Computed values

r2SCAN meta-GGA run on CuZn2Ta2O8 [No. 15] finished: shortest Ta–O distance = 1.85 Å, shortest Cu–O distance = 1.91 Å, shortest Zn–O distance = 1.95 Å
r2SCAN+rVV10 run on BaCeCuSeS2 [Cmcm] finished: shortest Cu–S distance = 2.32 Å, shortest Cu–Se distance = 2.53 Å, shortest Ce–S distance = 2.86 Å, shortest Ba–S distance = 3.21 Å
r2SCAN+U run on Na2CoSi4O10 [P-1] finished: shortest Si–O distance = 1.57 Å, shortest Co–O distance = 2.01 Å, shortest Na–O distance = 2.31 Å
r2SCAN meta-GGA run on La5PdGa4 [No. 123] finished: shortest La–Pd distance = 3.20 Å, shortest La–Ga distance = 3.25 Å
r2SCAN+U run on Tl3Mo10O30 [No. 12] finished: shortest Mo–O distance = 1.68 Å, shortest Tl–O distance = 2.64 Å
r2SCAN+U+rVV10 run on NiSbO2Cl [P21/m] finished: shortest Sb–O distance = 2.02 Å, shortest Ni–O distance = 2.03 Å, shortest Ni–Cl distance = 2.30 Å
r2SCAN meta-GGA run on Nb4Ru4Ir [No. 139] finished: shortest Nb–Ir distance = 2.63 Å, shortest Nb–Ru distance = 2.71 Å
r2SCAN meta-GGA run on Ca2InGaF8 [No. 10] finished: shortest Ga–F distance = 1.88 Å, shortest Ca–F distance = 2.25 Å, shortest In–F distance = 2.42 Å
r2SCAN meta-GGA run on BiScNbO6 [No. 102] finished: shortest Nb–O distance = 1.95 Å, shortest Sc–O distance = 2.10 Å, shortest Bi–O distance = 2.19 Å
r2SCAN+rVV10 run on K2Ag2UTe4 [No. 12] finished: shortest Ag–Te distance = 2.80 Å, shortest U–Te distance = 3.08 Å, shortest K–Te distance = 3.50 Å
r2SCAN meta-GGA run on Na5(CN2)3 [No. 229] finished: shortest C–N distance = 1.23 Å, shortest Na–N distance = 2.35 Å
r2SCAN meta-GGA run on Tb3Os4Ge13 [No. 223] finished: shortest Os–Ge distance = 2.49 Å, minimum Ge–Ge interatomic distance = 2.60 Å, shortest Tb–Os distance = 3.19 Å